Computed values

crystal, space group, functional, volume [Å³/atom]
Sn4Si9C, "Cm, no. 8", r2SCAN meta-GGA, 21.7